First-principles data

[SCAN] perovskite caesium calcium chloride: computed energy gap = 6.2 eV